Calculations on the aqueous cleavage of the Ge-H bond of GeH(GeH3)2-H (a cluster model of germanium) by acid hydrolysis with H3O⁺ (with 3 extra water molecules treated explicitly, 1 mol L⁻¹ etchant, direct pathway involving no adduct) with LC-ωPBE-D3(BJ)/SMD//B3LYP-D4 (remark: this method missed its lab check; ωB97M-V's barriers for Ge and SiGe are far above those from measured etch rates) yield a maximum Gibbs energy rise from the reactants or any minimum to a later transition state at 25 °C of 145.7 kJ mol⁻¹ and a log10 k (Eyring, per bond, k in s⁻¹, 25 °C, 1 M etchant) of -12.7.

With r2SCAN on r2SCAN+rVV10 geometries, we obtain for one Xe atom in hydrogenated a-SiCN containing 21 atom % H (Si46N32C26H28 supercell) (at the bottleneck window of one cell, a ring made up of 10 Si, 5 C and 5 N, centered 1.66 Å from the nearest atom of the guest-free glass, shortest contact r(Xe···H) = 2.37 Å) (remark: not checked against measurements; the glass is a bond-switching model; counted from a lower form of the glass) a bottleneck energy of the easiest permeation path through the glass, relative to the permeant in vacuum of 4.34 eV and a diffusion barrier (highest point on the lowest-barrier path through the glass, relative to the lowest-energy site) of 4.29 eV.